Formula  Case  Method  Minimum C-Ru internuclear distance [angstrom]  Bader charge on the carbon solute [e]  Change in grain boundary normal expansion with respect to the clean boundary [angstrom]
C impurity at the hcp Ru (20-21)[1-210] symmetric tilt GB  interstitial, 4.18 solute atoms per nm²  r2SCAN  2.05  -0.81  0.17